Computed values

[r2SCAN] N vacancy with added H and F near the interface of Si3N4 on Si(001), 0.1 Å into the Si from interface 1 (remark: one site in one model; this method missed its lab check): relaxed Si-H bond length, charge +1 = 1.489 Å, harmonic Si-H stretching-mode wavenumber (q = +1) = 2158 cm^-1, fundamental Si-H stretch frequency (anharmonic), charge state +1 = 2083 cm^-1, harmonic Si–D stretching frequency, charge state +1 = 1553 cm^-1, anharmonic Si-D stretch wavenumber at charge state +1 = 1514 cm^-1
[r2SCAN] Si dangling bond (backed by two C and one O) with added H near the interface of SiO2 on 3C-SiC(001), 0.8 Å into the 3C-SiC from interface 2 (remark: one site in one model; this method missed its lab check): relaxed Si-H bond length, charge 0 = 1.432 Å, harmonic Si-H stretching-mode wavenumber (q = 0) = 2553 cm^-1, fundamental Si-H stretch frequency (anharmonic), charge state 0 = 2495 cm^-1, harmonic Si–D stretching frequency, charge state 0 = 1837 cm^-1, anharmonic Si-D stretch wavenumber at charge state 0 = 1807 cm^-1
[r2SCAN] Si vacancy with added 3 H near the interface of HfSiO4 on Si(001), 3.1 Å into the Si from interface 1, the upper (001) face of Si against HfSiO4 (remark: one site in one model; this method missed its lab check): relaxed Si-H bond length, charge 0 = 1.498 Å, harmonic Si-H stretching-mode wavenumber (q = 0) = 2131 cm^-1, fundamental Si-H stretch frequency (anharmonic), charge state 0 = 2052 cm^-1, harmonic Si–D stretching frequency, charge state 0 = 1533 cm^-1, anharmonic Si-D stretch wavenumber at charge state 0 = 1493 cm^-1
[r2SCAN] regular Si-Si bond with added H and F near the interface of SiO2 on Si(001) (model 2), 1.9 Å into the Si from interface 1 (remark: one site in one model; this method missed its lab check): relaxed Si-H bond length, charge 0 = 1.466 Å, harmonic Si-H stretching-mode wavenumber (q = 0) = 2347 cm^-1, fundamental Si-H stretch frequency (anharmonic), charge state 0 = 2295 cm^-1, harmonic Si–D stretching frequency, charge state 0 = 1688 cm^-1, anharmonic Si-D stretch wavenumber at charge state 0 = 1662 cm^-1